Simulation summary

crystal	symmetry	system	method	remark	result
Y₈Ge₅S	I4̄	neutral yttrium vacancy (V_Y) (3-fold site), 28 atoms per supercell	DFT-LDA	-	density of states within about 0.4 eV of the Fermi energy 0.503 states/eV per atom
ordered LaAs₀.₅Sb₀.₃₇₅P₀.₁₂₅	I4/mmm	-	r2SCAN meta-GGA	-	cell volume per atom 31.6 Å³ per atom
MoNiCu2	P4mm	(110) surface, 3.7 Å film	GGA-PBEsol	-	density of states within about 0.2 eV of the Fermi energy 0.675 states/eV per atom
WNbS₂Te₂	-	nanosheet	HSE06 hybrid DFT	doubtful	WF 5.09 eV
In₂RhMg	Cmcm	neutral nitrogen in an interstitial position (Nᵢ), 24 atoms per supercell	BEEF-vdW	-	density of states within about 0.4 eV of the Fermi energy 0.378 states/eV per atom
wurtzite ZnTe	-	niobium-for-zinc substitution (Nb_Zn), site fraction 1/18	DFT-LDA	doubtful: the moment doesn't fit the electron count, so bands are partly filled on this k-mesh	total magnetic moment per cell 2.753 μB; largest single-site spin moment (m_max) 1.796 μB
Pt₃RhRu₄	P4mm	-	HISS	-	calculated VBM–CBM gap 0.00 eV
MgSrSi (100)	Pnma	7.7 Å thick	r2SCAN meta-GGA	-	E_vac − E_VBM 3.45 eV
BiAgBa (100)	P4/nmm	12.4 Å thick	HSE06 hybrid DFT	-	calculated direct band gap 0.286 eV
InSbO₃ (112̄0)	R3m	5.9 Å thick	DFT-LDA	doubtful: the cells may differ in a second way, such as a distortion that only some of them made, so their differences needn't come from the stated change	calculated VBM–CBM gap 2.73 eV
AlZn₃Ag₁₂	P4/mmm	neutral carbon in an interstitial position (Cᵢ), 32 atoms per supercell	r²SCAN-L	-	density of states within about 0.4 eV of the Fermi energy 0.275 states/eV per atom
YRu4Sn6	I-42m	-	GGA-PBEsol	-	cell volume per atom 20.7 Å³ per atom
ZnCo₃ (101̄0)	R3̄m	5.1 Å thick	HSEsol	-	total magnetic moment per atom 1.44 μB per atom
Rb₂PBr₅	-	slab model of the (100) surface, thickness ≈ 12 Å, indices referred to the ordered cell	DFT-LDA	-	calculated VBM–CBM gap 2.03 eV
PdRb₂H₂ (001)	I4/mmm	12.7 Å thick	AM05	-	electron affinity 0.35 eV
Pd2SbTe3	P-3	-	r2SCAN meta-GGA	-	cell parameter a 8.158 angstrom; unit cell dimension c 5.133 angstrom